First-principles data

With PBEsol on HSE06 geometries, we obtain for Ag_Si in c-silicon (q = -2, S = 1/2, approximately C1 symmetry) a sum of Ag atomic spin populations of 0.14 electrons and a sum of Si atomic spin populations of 0.86 electrons.